{"formula": "gallium zinc oxide (amorphous, 1 Ga per 5 Zn)", "case": "Zn atom (bonded to 4 O; 3.26 Å from the defect) at interstitial H (charge -1; as H on metal; nearest metals Zn at 1.7 Å, Zn at 1.7 Å, Ga at 2.9 Å, Zn at 3.2 Å and Zn at 3.2 Å)", "xc": "LAK on r2SCAN geometries", "remark": "such values missed their lab check; a learned potential made the glass; usually not the lowest form at this charge", "⁶⁷Zn quadrupole coupling constant (C_Q) [MHz]": 18.7}
{"formula": "gallium zinc oxide (amorphous, 2 Ga per 1 Zn)", "case": "O atom (neighbours Ga at 1.84 Å (which has 5 O), Ga at 1.86 Å (4 O), Ga at 1.96 Å (3 O); 2.85 Å from the defect) at an O vacancy (charge 0; the missing O was bonded to 3 Ga; nearest metals Ga at 1.5 Å, Ga at 1.9 Å, Ga at 2.2 Å, Ga at 3.1 Å and Zn at 3.4 Å), spectral broadening 1 eV, measured ZnO peak used as the energy calibration standard", "xc": "r2SCAN with half a core hole", "remark": "not checked against measurements; a learned potential made the glass; includes a lasting rearrangement of the glass", "cross section at the 1st of 3 maxima in the O K-edge NEXAFS spectrum [Mb]": 1.37, "oxygen K-edge photoabsorption cross section at peak 2 of 3 [Mb]": 1.25, "O K-edge absorption cross section at the 3rd of 3 peaks [Mb]": 0.48}
{"formula": "one Ar atom on freestanding graphene with an SW defect", "xc": "r2SCAN+rVV10", "remark": "bonds of the sheet break open", "zero-point vibrational energy (ZPVE) correction at the penetration transition state, referenced to the free gas [eV]": 0.053}
{"formula": "Pca2_1 ZrO2 (101) slab in vacuum (8 cation layers)", "case": "polar axis [001], (1×2) surface cell of 74 Å² with 3 × (F⁻ adsorbed on the P+ surface, F substituted for O on the P− surface)", "xc": "r2SCAN+rVV10", "remark": "not checked against measurements; includes the effect of the field from its faces' net charge; the bare film is only metastable", "ΔE per added surface charge pair vs. the bare slab (HF consumed, H2O released, ΔE < 0 is favorable) [eV]": -3.587}
{"formula": "oxidation by aqueous ClO⁻ of the Ge–Ge bond in germanium modeled as a GeH(OH)2–GeH3 cluster", "case": "microsolvated by 3 additional H2O, c(etchant) = 1 mol/L, oxidation in multiple steps", "xc": "LC-ωPBE-D3(BJ)/SMD//B3LYP-D4", "remark": "this method missed its lab check; only the oxidant's O transfer was searched, and its Cl transfer may be much faster; ωB97M-V's barriers for Ge and SiGe are far above those from measured etch rates", "Gibbs free energy barrier at 25 °C (largest rise from the reactants or any preceding minimum) [kJ/mol]": 117.4, "log10 k (Eyring, per bond, k in s⁻¹, 25 °C, 1 M etchant)": -7.8}
{"formula": "Mo(110) with a (2×1) half-layer of O in threefold hollows", "case": "band of the antisymmetric Mo-O stretch of O bonded to three Mo and Si (the lower in wavenumber of 2 such; one mode per cell) at the reacting site after the step SiMe3(NMe2) → SiMe3* + NMe2*, lateral cell size 1.1 nm²", "xc": "r2SCAN+rVV10", "remark": "such values missed their lab check in r2SCAN+rVV10; the product may have lower forms", "wave number (harmonic) [cm⁻¹]": 368, "ω_harm (D in place of H) [cm⁻¹]": 352}
{"formula": "indium gallium oxide (amorphous, 1 In per 5 Ga)", "case": "Ga atom (neighbours O at 1.85, 1.91, 1.92, 1.93 and 2.11 Å; nearest metal Ga at 2.82 Å; 4.23 Å from the defect) at an O vacancy (charge +1; the missing O was bonded to 1 In and 2 Ga; nearest metals In at 2.1 Å, Ga at 2.2 Å, Ga at 2.4 Å, Ga at 2.8 Å and Ga at 2.8 Å)", "xc": "r2SCAN meta-GGA", "remark": "not checked against measurements; a learned potential made the glass; this method's Ga and In couplings were 30 to 70% too small in two measured radicals; the isotropic part lacks core polarization; this form is never the stable one in HSE06", "isotropic hyperfine coupling a_iso of gallium-69 [MHz]": 50.6, "gallium-69 principal hyperfine value of least magnitude [MHz]": 49.0, "principal value of A(⁶⁹Ga) with the second-largest magnitude [MHz]": 49.3, "principal value of A(⁶⁹Ga) with the largest magnitude [MHz]": 53.4}
{"formula": "Zn_4 adsorbed on the (2×1) O/W(110) surface with 0.50 ML O in triply coordinated sites", "case": "energetically preferred flat adsorption geometry", "xc": "r2SCAN+rVV10", "remark": "the flat form isn't level", "minimum intra-cluster Zn-Zn bond length [Å]": 2.48, "d_min(O_surf) [Å]": 2.05, "Q_Bader of the cluster [e]": 0.62, "net spin magnetization of the cluster by Hirshfeld partitioning [μ_B]": 0.0, "adhesion energy from a single-point free-cluster reference at the supported geometry (positive if bound) [eV]": 4.73}
{"formula": "Rh(111) (clean surface)", "case": "ordered monolayer of the amine C4H11N (R-NH2 → RNH2*, R = butyl), grafting density 4.6 molecules/nm², 2 per simulation cell", "xc": "rev-vdW-DF2", "count of tail torsion angles in the gauche state [per cell]": 0, "average number of bonds between adsorbate and surface, Nb [per molecule]": 1, "average N–Rh bond length (molecule–surface) [Å]": 2.16}
{"formula": "exchange reaction WH(CH3)5(g) + AlH3(g) → WH2(CH3)4(g) + AlH2(CH3)(g)", "xc": "r2SCAN-D4//ωB97X-D3(BJ)", "remark": "not checked against measurements", "ΔH_rxn at 298 K [kJ/mol]": -54.0}
{"formula": "Zn-doped Σ3 (112)[1-10] symmetric tilt grain boundary of fcc Ir", "case": "area per solute atom of 0.72 nm²", "xc": "r2SCAN meta-GGA", "remark": "only its sign was checked against measurements", "change in Griffith work of interfacial separation per solute atom (Rice-Wang, negative if embrittling), solute at the energetically preferred site on either fracture surface [eV]": -1.06, "work of separation with solute minus that without, per area (solute at the most stable site of either fracture surface) [J/m^2]": -0.23}
{"formula": "amorphous Hf2Si2O5N2", "case": "reaction Si-O + NH3 → Si-NH2 + H-O of one molecule with one Si-O bond, at one 1.6 Å bond picked as typical, with the attacked Si bonded to 2 O and 2 N, and the leaving O to 1 Si and 2 Hf at angles of 94° and 154° to the bond", "xc": "PBE0-D3(BJ) on r2SCAN+rVV10 geometries", "remark": "not checked against measurements; a learned potential made the glass; other bonds change too; the search is unsure in glasses with a metal", "pre-reactive complex energy relative to the separated reactants (free molecule and empty glass) [eV]": 0.03}
{"formula": "amorphous HfO2 surface at a coverage of 6.7 F atoms per nm²", "case": "surface Hf atom (bonded to 5 O and F, and to F of the adsorbate; 3.2 Å below the adsorbate-free surface's top heavy atom) beside reacted ClF3 (split into ClF2 (on Hf) and F (on Hf)), surface coverage 0.84 nm⁻²", "xc": "r2SCAN ΔSCF on r2SCAN+rVV10 geometries", "remark": "its lab check passed, but had no case like this; one small patch, and a learned potential made the glass; the surface is metastable, as it has a lower form; its calibration, in a metal, may not carry over; other products may be lower; less sure for a transition metal in a compound", "Hf 4f7/2 core ionization energy (relative to the vacuum level of the surface with no adsorbate, calibrated using one experimental peak) [eV]": 22.50}
{"formula": "encounter complex for gas-phase conversion of WH3(O)Cl and AlH3 into WH4(O) and AlH2Cl by ligand exchange", "case": "singlet spin state", "xc": "ωB97X-D3(BJ) (ωB97X-V for some structures)", "entropy difference ΔS vs. free reactants (298 K, 1 bar) [J/(mol K)]": -152.4}
{"formula": "Q³ α-cristobalite SiO2(101) surface (4.9 SiOH nm⁻²)", "case": "band of the O-H stretch of weakly hydrogen-bonded OH bonded to Si (the lower in wavenumber of 2 such; 2 modes per cell) at the reacting site before the step O-H* + SiMe2(NMe2)2 → O-SiMe2(NMe2)* + HNMe2, lateral cell size 1.6 nm²", "xc": "DFT (PBEsol)", "⟨d⟩ of the stretching bonds [Å]": 0.985}
{"formula": "Ba-substituted m-phase Hf0.5Zr0.5O2 (P21/c) with a Ba cation fraction of 6.25% and a compensating O-vacancy fraction of 3.12%", "case": "epitaxially strained to the (111) plane of the polar phase at 0% biaxial strain, in its own lowest-energy orientation, single Hf15Zr15Ba2O62 SQS", "xc": "DFT-LDA", "remark": "not checked against measurements", "min(apc, bpc, cpc) [Å]": 5.099, "bpc (apc ≤ bpc ≤ cpc) [Å]": 5.120, "longest pseudocubic lattice parameter [Å]": 5.371}